Simulation summary

Sr2Li2CoO2S2 (I4/mmm), +1.5% uniaxial strain along [001] by LDA → DOS within ~0.2 eV of E_F 0.338 states/eV per atom, spin polarization near the Fermi level -67.35 %, max. atomic spin moment m_s 1.576 Bohr magnetons
MgRhCuGa (Pmmm) by r²SCAN+SOC → DOS within ~0.2 eV of E_F 0.435 states/eV per atom, average v_F 5.803 10⁵ m/s
HfCo2Ge2 (No. 139) by HSE06 → DOS within ~0.2 eV of E_F 0.328 states/eV per atom
SnTi2Zr2Sb (No. 107), lattice parameters set to Zr2Ti2BiSb values by r²SCAN → DOS within ~0.2 eV of E_F 0.794 states/eV per atom
SnCu2Sb (No. 166) by LDA → DOS within ~0.2 eV of E_F 0.405 states/eV per atom, average v_F 11.23 10⁵ m/s
AuGeAs2 (C2/m), at 5 GPa by PBEsol → DOS within ~0.2 eV of E_F 0.332 states/eV per atom, average v_F 9.262 10⁵ m/s
Ir2YB2C (No. 139) by r²SCAN-L → DOS within ~0.2 eV of E_F 0.334 states/eV per atom
RuMoHf2 (No. 123) by vdW-DF2 → DOS within ~0.2 eV of E_F 1.155 states/eV per atom, average v_F 3.983 10⁵ m/s
PdTi3 (No. 63) by r²SCAN → DOS within ~0.2 eV of E_F 1.137 states/eV per atom
BiNbTi2 (No. 123) by HSE12s → DOS within ~0.2 eV of E_F 0.690 states/eV per atom, average v_F 3.798 10⁵ m/s, Voigt–Reuss–Hill shear modulus 68.52 GPa, VRH-averaged elastic modulus E 176.0 GPa, second-order elastic constant C11 220.2 GPa, second-order elastic constant C12 96.95 GPa
Ni2RuY3 (No. 123) by r²SCAN → DOS within ~0.2 eV of E_F 0.538 states/eV per atom, ħω_p (directional average) 4.495 eV, ω_p (basal plane) 3.973 eV, bare c-axis plasma frequency ω_p,c 5.390 eV, ρ × λ (directional average) 13.65 10⁻¹⁶ Ω m², ρ_0λ within the basal plane 16.88 10⁻¹⁶ Ω m²
W5Nb2 (No. 166), (0001) biaxial strain, ε = +1% by LDA → DOS within ~0.2 eV of E_F 0.399 states/eV per atom
Sn2CuNiCo (No. 156), lattice parameters set to CoNiCuAl2 values by LAK → DOS within ~0.2 eV of E_F 0.440 states/eV per atom
CV2 (No. 164) by MS0 → DOS within ~0.2 eV of E_F 0.413 states/eV per atom
Nb2IrPt5 (I4/mmm) by r²SCAN+SOC → DOS within ~0.2 eV of E_F 0.905 states/eV per atom
AlZr2N (No. 166) by BLYP → DOS within ~0.2 eV of E_F 0.397 states/eV per atom, average v_F 4.321 10⁵ m/s
InCu (No. 194), +3% strain along [1-100], no Poisson relaxation by r²SCAN+D3(BJ) → DOS within ~0.2 eV of E_F 0.421 states/eV per atom, average v_F 10.57 10⁵ m/s, energy relative to the unstrained structure 5.271 meV per atom, stress along the uniaxial loading direction (positive for tension) 2.928 GPa
ThCr2Si2-type Co2LaSi2 (No. 139) by HSE06 → DOS within ~0.2 eV of E_F 0.268 states/eV per atom
Au2MgCaSi (No. 119), lattice parameters set to CaMgAu2Al values by WC → DOS within ~0.2 eV of E_F 0.530 states/eV per atom
infinite-layer CuCaO2, uniaxial strain ∥ [100]: -1% by PBEsol → DOS within ~0.2 eV of E_F 0.174 states/eV per atom, average v_F 6.741 10⁵ m/s, energy relative to the unstrained structure 0.929 meV per atom, stress along the uniaxial loading direction (positive for tension) -2.621 GPa
ZrAsSe (No. 71) by r²SCAN+SOC → DOS within ~0.2 eV of E_F 0.161 states/eV per atom
SnScMg2 (No. 123), (001) biaxial strain, ε = +1.2% by vdW-DF-cx → DOS within ~0.2 eV of E_F 0.389 states/eV per atom, average v_F 6.189 10⁵ m/s, energy relative to the unstrained structure 2.541 meV per atom, half-trace of the in-plane stress tensor (compression negative) 1.629 GPa
ScIrGa2 (Cmcm), at 4.5 GPa by optB88-vdW → DOS within ~0.2 eV of E_F 0.602 states/eV per atom
ZnZr2Ag2 (No. 139) by r²SCAN → DOS within ~0.2 eV of E_F 0.859 states/eV per atom, ħω_p (directional average) 4.515 eV, ω_p (basal plane) 4.724 eV, bare c-axis plasma frequency ω_p,c 4.065 eV, ρ × λ (directional average) 11.42 10⁻¹⁶ Ω m², ρ_0λ within the basal plane 10.38 10⁻¹⁶ Ω m²
face-centered cubic Ir, (111) biaxial strain, ε = +0.8% by HSE06 → DOS within ~0.2 eV of E_F 0.729 states/eV per atom, average v_F 9.438 10⁵ m/s
AgTiZr (No. 107), uniaxial strain ∥ [100]: -2% by PBEsol → DOS within ~0.2 eV of E_F 0.846 states/eV per atom, average v_F 2.990 10⁵ m/s, energy relative to the unstrained structure 2.733 meV per atom, stress along the uniaxial loading direction (positive for tension) -2.095 GPa
alpha-ZrSi by r²SCAN → DOS within ~0.2 eV of E_F 0.241 states/eV per atom
AlIr2HfSr (No. 119) by LDA → DOS within ~0.2 eV of E_F 0.494 states/eV per atom
Al4Ru (No. 187) by PBEsol → DOS within ~0.2 eV of E_F 0.455 states/eV per atom
BaPd2 (P6/mmm) by MS-B86bl → DOS within ~0.2 eV of E_F 0.183 states/eV per atom, average v_F 4.633 10⁵ m/s
PdAgC2 (P63/mmc), on the lattice of PdAgO2 by HSE06 → DOS within ~0.2 eV of E_F 0.454 states/eV per atom
Sr2Au (Cmce), on the lattice of Ba2Au by TPSS → DOS within ~0.2 eV of E_F 0.783 states/eV per atom